Calculated properties

HSE06-D3(BJ)//r²SCAN+rVV10 with a ωB97M-V cluster correction run on (110)-oriented Si with an otherwise H-saturated surface, reaction SiH2CH3* + H* → SiH2* + CH4(g) (elimination from an adsorbed fragment; the group's CH3 leaves with the other site's H) at two bonded surface atoms (Si-SiH2CH3 and Si-H), 1.25 nm² supercell (remark: not checked against measurements; other bonds change too; the path's product lies well above the lowest) finished: reaction energy to the separated products = 2.61 eV, volatile by-product desorption energy = 0.14 eV
r²SCAN run on HfZrO4 (hafnium zirconate) (P-1, #2), Na on the Hf site, atomically ordered alloy finished: N_unpaired (q = -1) = 0.0, N_unpaired (q = -2) = 1, N_unpaired (q = -3) = 0.0
transition-state theory on r²SCAN+rVV10 run on clean TiN(100) surface, reaction [C5H9O2]* + MoO2Cl2 → Cl* + [C5H9O2]MoO2Cl* at a full inhibitor layer of pivalic acid (bound by tBuCOOH → C5H9O2* + ½ H2; 3.9 per nm²), supercell area 1.78 nm², p_gas = 10 Pa (remark: not checked against measurements; from a constrained structure, not a true saddle; its electronic state is in doubt; the adsorbed precursor is ionized, so this holds only at about one per cell; the final products' energy is unknown; the reference layer relaxed to a lower form; with estimated vibrations) finished: log10(net TOF / s⁻¹) at 250 °C, without competing reactions = -26.4, log10(net TOF / s⁻¹) at 400 °C, without competing reactions = -21.0, log10(net TOF / s⁻¹) at 550 °C, without competing reactions = -17.5
transition-state theory with Eckart tunneling on PW6B95-D3(BJ)//ωB97X-D3(BJ) run on gas-phase protolysis Si(CH3)3(N(CH3)2) + HCl → SiCl(CH3)2(N(CH3)2) + CH4 (remark: the same calculation in ωB97M-V missed its lab check on rates) finished: log₁₀ of the second-order rate constant (cm³ molecule⁻¹ s⁻¹) in the infinite-pressure limit at 100 °C = -31.1, log₁₀ of the second-order rate constant (cm³ molecule⁻¹ s⁻¹) in the infinite-pressure limit at 200 °C = -27.4, log₁₀ of the second-order rate constant (cm³ molecule⁻¹ s⁻¹) in the infinite-pressure limit at 300 °C = -25.1, log₁₀ of the second-order rate constant (cm³ molecule⁻¹ s⁻¹) in the infinite-pressure limit at 400 °C = -23.4
r²SCAN+rVV10 run on monoclinic (P21/c) ZrO2 with Mg on 3.12% of the cation sites and compensating vacancies on 1.56% of the O sites, clamped to the polar phase's (001) plane at -1% biaxial strain, in its own lowest orientation, one quasi-random Zr31MgO63 cell finished: mean Bader charge on Mg atoms = 1.77 e, mean Bader charge on Zr atoms = 2.67 e, mean Bader charge on O atoms = -1.34 e
ωB97M-V//ωB97X-D3(BJ) run on gas-phase reaction SiCl(OH)2⁻ → SiCl(OH) + OH⁻ (remark: not checked against measurements) finished: dissociation energy (T = 0 K) = 3.71 eV
r²SCAN run on substitutional N at the O site in a-InGaZnO with In:Ga:Zn = 1:3:2, on a threefold-coordinated O site with Ga (1.86, 1.89 Å) and In (2.19 Å) neighbors in the pristine host (remark: a learned potential made the glass; not checked against measurements, and a related check on crystals missed; one site in one model) finished: O vacancy filling energy relative to ½N2 (q = 0 empty, q = -1 filled, E_F at the CBM, negative if exothermic) = -0.62 eV, O vacancy filling energy relative to ½N2 (q = +2 empty, q = -1 filled, E_F at the CBM, negative if exothermic) = -0.93 eV
RPBE//rev-vdW-DF2 run on CHC/Mo(111) adsorption system (remark: the same calculation in rev-vdW-DF2 missed its lab check) finished: reaction energy of formation from gaseous CH4 and gaseous H2 = 2.07 eV
r²SCAN run on amorphous 1:4:1 indium-gallium-zinc oxide, O atom (bonded to 1 In and 2 Ga; 3.53 Å from the defect) at an O vacancy (charge +2; the missing O was bonded to 1 In and 2 Ga; nearest metals Ga at 1.7 Å, Ga at 2.1 Å, In at 2.8 Å, Zn at 3.0 Å and Ga at 3.4 Å) (remark: not checked against measurements; a learned potential made the glass; without the cell's charged background, about 0.2 eV higher per unit of positive charge; with the core hole its sign may differ) finished: O 1s binding energy shift in the initial-state approximation, relative to the O mean in the pristine film = -0.26 eV, ΔE_B(O 1s, initial state) with respect to the same site in the defect-free cell = 0.28 eV
one-shot HSE06 on r²SCAN+rVV10 orbitals and geometries run on a free-standing (110) film of 10 cation layers cut from rock salt (Fm-3m) MgO, 2×2 cell, with 7 H2O taken up on each face per 50 Å² cell (remark: not checked against measurements; some molecules are loosely bound and turn easily; sensitive to the arrangement of H; the k-mesh can miss a band edge) finished: depth of the bulk conduction band minimum below the mean vacuum level of the two faces = 1.31 eV
RPBE on rescaled rev-vdW-DF2 geometries run on Sb replacing one Si atom in the outermost atomic layer of the Si-terminated (112) surface of tetragonal MoSi2 (remark: the same calculation in rev-vdW-DF2 missed its lab check on pure metals) finished: ΔE_sub (Sb from SbH3(g) − 3/2 H2(g), Si to Si(s)) = -1.71 eV, solute segregation energy (zero at the corresponding site 4.4 Å deep, negative where this site is more stable) = -2.54 eV
optB88-vdW//rev-vdW-DF2 run on NH3* → NH2* + H* on Cu(111) (remark: the same calculation in rev-vdW-DF2 missed its lab check) finished: forward activation barrier from the adsorbed reactant = 1.69 eV, saddle-point energy with respect to the gaseous reactant = 1.01 eV
r²SCAN run on hafnium lead carbide MAX phase, r2SCAN-relaxed structure finished: Fermi velocity averaged over the Fermi surface = 7.69 ×10⁵ m/s
LAK ΔSCF on r²SCAN geometries run on amorphous 2:1:2 indium-gallium-zinc oxide, O atom (neighbours Ga at 1.81 Å (which has 4 O), In at 2.01 Å (4 O), Zn at 2.02 Å (4 O); 1.88 Å from the defect) at an O vacancy (charge +2; the missing O was bonded to 2 In, 1 Ga and 1 Zn; nearest metals Ga at 2.1 Å, Zn at 2.4 Å, In at 2.4 Å, In at 2.6 Å and Ga at 3.2 Å) (remark: not checked against measurements; a learned potential made the glass; without the cell's charged background, about 0.2 eV higher per unit of positive charge) finished: XPS chemical shift ΔE_b of the O 1s level relative to its mean in the defect-free film = 0.90 eV
r²SCAN+rVV10 run on methylated a-SiO2 slab modeling SiOCH, bearing 2.8 Si-CH3 groups and 1.4 OH groups per nm², RuO4 adsorbed on a full inhibitor layer of octylphosphonic acid (bound by OctPO3H2 + OH* → PC8H18O3* + H2O; 0.7 per nm²), 1.45 nm² supercell (remark: not checked against measurements; one patch of a glass that a learned potential made; the slab may have a lower form) finished: molecular adsorption energy, E(surface + molecule) − E(surface) − E(molecule) = -0.51 eV
r²SCAN+rVV10//rev-vdW-DF2 run on splitting of adsorbed SiI3N(C(CH3)(NCH3))(CH3) into surface-bound SiI3 and N,N'-dimethylacetamidinate fragments on the NiSi2(111) face terminated by silicon, Me-amd: N,N'-dimethylacetamidinate (remark: the same calculation in rev-vdW-DF2 missed its lab check; a lower, chelated state may have been missed; only an estimate, as no saddle converged) finished: forward activation barrier from the adsorbed reactant = 0.18 eV
r²SCAN-D4/SMD//B3LYP-D4 run on the aqueous cleavage of the Si-C bond of Si(OH)3-CH3 (a cluster model of a low-k organosilicate) by HF with H3O⁺, 3 further explicit waters, etchant at 1 mol/L, its parts already together, associative path (remark: this method missed its lab check) finished: ΔG(separated reactants → reactant complex) at 25 °C = 16.9 kJ mol⁻¹, relative Gibbs free energy of TS1 (Si-F bond forming and 3 H transfers, 25 °C, separated reactants set to zero) = 60.6 kJ mol⁻¹, G(adduct intermediate) − G(separated reactants) at 25 °C = 21.6 kJ mol⁻¹, G(TS2) − ΣG(isolated reactants) for Si–C breaking with 2 H transfers at 25 °C = 142.4 kJ mol⁻¹, G_rel of the product complex (25 °C, reference: infinitely separated reactants) = -90.0 kJ mol⁻¹
PBEsol ΔSCF on r²SCAN+rVV10 geometries run on clean (001) face of TiSi2 in the C54 structure, Si atom (in H7NSi3; bonded to 2 H and N, and to Ti of the surface) of reacted trisilylamine (split into H8NSi3 (on Si and Ti) and H (on Si and Ti)), areal coverage of 0.64 per square nanometer (remark: its lab check passed, but had no case like this; the thin slab distorts; the surface is metastable, as it has a lower form; other products may be lower) finished: BE(Si 2p3/2) relative to the Fermi edge with single-line experimental calibration = 99.95 eV, silicon 2p3/2 core-electron binding energy shift (ΔCEBE) from the same level in the substrate = 0.79 eV
one-shot HSE06 on r²SCAN+rVV10 orbitals and geometries run on freestanding ZrO2 membrane with (111) faces and 5 cation layers, derived from the monoclinic P21/c polymorph, 1 O adsorbed as peroxide per 49 Å² cell on each surface (remark: not checked against measurements; the k-mesh can miss a band edge) finished: depth of the bulk conduction band minimum below the mean vacuum level of the two faces = 2.87 eV
binary-encounter-Bethe (BEB) theory on Hartree-Fock orbitals with an ωB97M-V threshold run on gaseous Lu(OH)2, name: dihydroxolutetium (remark: not checked against measurements; Hartree-Fock's electronic state may differ from DFT's) finished: peak value of the total electron ionisation cross-section Q_ion = 8.04 Å², electron energy at the peak of the ionisation cross section = 84 eV
r²SCAN+rVV10 run on one H2 molecule on free-standing graphene with a Stone-Wales defect, in the van der Waals well finished: max. atomic displacement (sheet) = 0.02 angstrom, total m_spin = 0.00 μB
HSE06 ΔSCF on r²SCAN+rVV10 geometries run on amorphous Ta2O5 with 4.7 OH per nm², Ti atom (in C6H18N3Ti; bonded to 3 N, and to 3 O of the surface) of the adsorbed product of the step O-H* + Ti(NMe2)4 → O-Ti(NMe2)3* + HNMe2, coverage 0.79 per nm² (remark: its lab check passed, but had no case like this; one small patch, and a learned potential made the glass; the surface is metastable, as it has a lower form; its calibration, in a metal, may not carry over; the product may have lower forms; less sure for a transition metal in a compound) finished: Ti 2p3/2 core ionization energy (relative to the vacuum level of the surface with no adsorbate, calibrated using one experimental peak) = 461.13 eV
harmonic transition-state theory on rev-vdW-DF2 run on SiCl2(CH3)2(a) → SiCl2CH3(a) + CH3(a) on the ruthenium (0001) surface (remark: this method missed its lab check on barriers; the path may rise further; only an estimate, as no saddle converged; further bonds break past the saddle) finished: log₁₀ of the forward rate constant k_f (s⁻¹) at 200 °C = 9.5, log₁₀ of the forward rate constant k_f (s⁻¹) at 300 °C = 10.0, log₁₀ of the forward rate constant k_f (s⁻¹) at 400 °C = 10.3, log10 of the reverse rate coefficient in s⁻¹ per surface site at 300 °C, for unit coverages of the reacting species = -2.1, log10 of the probability of reaction per surface impingement from the gas at 300 °C = -0.7
r²SCAN run on Zn interstitial in hydrogenated amorphous silicon carbonitride (a-SiCN:H, 39 at.% H), in the 0 charge state, mean over the most stable site of each cell (remark: this method missed its lab check; the glass is a bond-switching model) finished: distance between Zn and the closest atom = 1.67 angstrom
LAK on r²SCAN geometries run on non-crystalline InGaZnO4, O atom (bonded to 2 In and 2 Zn; 3.48 Å from the defect) at interstitial H (charge +1; as a hydroxyl; nearest metals Zn at 2.3 Å, In at 2.5 Å, In at 2.6 Å, Ga at 2.8 Å and Zn at 3.0 Å) (remark: such values missed their lab check; a learned potential made the glass) finished: ¹⁷O C_Q = -3.38 MHz
PBEsol ΔSCF on HSE06 geometries run on a-SiO2 on a-InGaZnO4, O atom (bonded to 1 H at 0.98 Å, 1 Ga at 1.85 Å and 1 In at 2.29 Å; bonded to the added H; 2.0 Å into the amorphous InGaZnO4 from the interface) at an O vacancy with added H (charge +3; 1.2 Å into the amorphous InGaZnO4 from the interface) in a stack (remark: atoms' shifts narrowly missed their lab check; one small model of the interface; includes a wider rearrangement of the stack; atoms move off their sites; the passivant doesn't stay bonded at the defect) finished: O 1s core-level shift relative to the same atom in the defect-free structure = 1.90 eV, initial-state part of the defect-induced O 1s BE shift (same atom, with vs. without the defect) = 1.17 eV, final-state term of ΔE_B(O 1s) relative to the same atom in the defect-free model = 0.73 eV
r²SCAN run on bixbyite diindium trioxide, missing In atom complexed with N on the O site, ground-state configuration in each charge state (remark: the supercell may bias an open shell's anisotropy; not checked against measurements) finished: lower bound over defect orientations of the formation energy change per unit tensile biaxial strain in the (001) plane, defect charge 0 = -69 meV/%, max. slope of formation energy vs. (001) biaxial tensile strain across orientational variants of the defect, charge 0 = 23 meV/%, strain sensitivity of the defect formation energy under [110] uniaxial tensile stress, signed minimum over orientations (q = 0) = -46 meV/%, maximum ∂E_form/∂ε over orientations, uniaxial tension along [110] with lateral relaxation, charge state 0 = 61 meV/%
HSE06 run on zincblende gallium monophosphide (F-43m, #216), As on the Ga site finished: zero-phonon line energy E_ZPL for capture of a hole by the defect with charge 0 = 1.13 eV, structural relaxation energy after a defect of charge 0 captures a hole = 0.25 eV, avg. phonon energy (h⁺ capture at q = 0) = 35 meV, lower bound on the electron–phonon coupling strength (Huang–Rhys S) for hole capture at defect charge 0 = 7.1, classical barrier for nonradiative hole capture in charge state 0 = 0.80 eV, peak emission energy E_em for hole capture at charge 0 (if radiative) = 0.89 eV
PBEsol on HSE06 geometries run on monoclinic gallium sesquioxide, Zn on the Ga site, charge 0, spin 1/2, on the Ga site with 4 O at a mean 1.84 Å, about Cs symmetry, nucleus: Ga with 6 O at 1.88 to 2.10 Å, 4.35 Å from the atom with the most spin, mean of 2 alike finished: N↑ − N↓ in the atom's Voronoi cell = 0.000 electrons
LAK on r²SCAN geometries run on amorphous 2:2:1 indium-gallium-zinc oxide, In atom (bonded to 6 O and 1 H; to 6 O without the defect; 2.02 Å from the defect) at interstitial H (charge -1; as H on metal; nearest metals In at 1.8 Å, In at 2.0 Å, Ga at 2.8 Å, In at 3.1 Å and Zn at 3.2 Å) (remark: such values missed their lab check, which had only other elements; a learned potential made the glass; usually not the lowest form at this charge) finished: quadrupole coupling constant C_Q of ¹¹⁵In = 153 MHz
PBE0-D3(BJ)//ωB97X-D3(BJ) run on gas-phase ion-pair formation e⁻ + AlBr3(py) → AlBr3⁻ + pyridine⁺ + e⁻, py: pyridine (remark: not checked against measurements) finished: minimum energy thermochemically required for the reaction at 0 K = 9.05 eV
PBE0-D3(BJ) on r²SCAN+rVV10 geometries run on F-doped silicon oxide (SiOF) with 7 at.% F (amorphous Si36F8O68 model), reaction Si-F + HCl → Si-Cl + HF of one molecule with one Si-F bond, at one typical bond of length 1.58 Å, where the Si under attack is bound to F at 1.58 Å and three O at 1.60, 1.60 and 1.63 Å, and the departing F to 1 Si (remark: the same calculation in r2SCAN+rVV10 missed its lab check on reaction energies; the glass is a bond-switching model) finished: final-state energy relative to the free reactant molecule and pristine glass (by-product in the gas phase, negative if exoergic) = 0.49 eV